{"formula": "substitutionally doped 2H-WSe2 (P63/mmc, V on W, site fraction 12.5%, N_V = 2.0×10²¹ cm⁻³)", "case": "non-SOC calculation, bulk layered phase, ordered array of charge-neutral dopants, undoped lattice constants from r2SCAN+rVV10", "xc": "r2SCAN on r2SCAN+rVV10 geometries", "remark": "not checked against measurements", "dopant-induced energy shift of the lowest level arising from conduction-band-edge splitting in the majority-spin channel [eV]": -0.053, "spectral weight of the lowest sublevel of the split conduction band edge (majority spin) [%]": 29, "shift ΔE of the second-lowest CBM-derived majority-spin level upon doping [eV]": 0.062, "share of spectral weight in the second-lowest sublevel of the split CBM, majority spin [%]": 59}
{"formula": "P-site-doped AlP (F-43m) with 7.6×10²⁰ Se atoms per cm³ (3.12% of that sublattice)", "case": "periodic charge-neutral doping, pristine r2SCAN lattice constants, SOC not included", "xc": "LAK on r2SCAN geometries", "remark": "not checked against measurements", "energy shift on doping of the lowest component of the split conduction band minimum [eV]": -0.151, "spectral weight of the lowest level of the split conduction band edge [%]": 33, "dopant-induced shift of the second-lowest CBM sublevel [eV]": 0.007, "CB-edge spectral weight in the 2nd-lowest split level [%]": 67}
{"formula": "diamond (Fd-3m structure) in which indium substitutes for 3.12% of the carbon atoms (5.5×10²¹ impurities per cubic centimeter)", "case": "periodic charge-neutral doping, pristine r2SCAN lattice constants, SOC not included", "xc": "r2SCAN", "remark": "not checked against measurements; its carriers are neither clearly free nor bound", "energy shift on doping of the lowest component of the split conduction band minimum [eV]": 0.183, "spectral weight of the lowest level of the split conduction band edge [%]": 75, "dopant-induced shift of the second-lowest CBM sublevel [eV]": 1.157, "CB-edge spectral weight in the 2nd-lowest split level [%]": 9}
{"formula": "zinc-blende SiC (3C, F-43m) with 3.12% V substitution on the C sublattice (1.5×10²¹ dopants/cm³)", "case": "regular array of uncharged dopant atoms, r2SCAN-optimized cell of the undoped host, site point group 3m, spin-orbit effects omitted", "xc": "HSE06 on r2SCAN geometries", "remark": "not checked against measurements; the conduction band edge is ill-defined", "dopant-induced energy shift of the lowest level arising from conduction-band-edge splitting in the majority-spin channel [eV]": -1.134, "spectral weight of the lowest sublevel of the split conduction band edge (majority spin) [%]": 13, "shift ΔE of the second-lowest CBM-derived majority-spin level upon doping [eV]": -0.975, "share of spectral weight in the second-lowest sublevel of the split CBM, majority spin [%]": 25, "majority-spin shift of the third-lowest conduction-band-edge sublevel upon doping [eV]": 0.494, "majority-spin weight of the third-lowest level split from the CBM [%]": 38}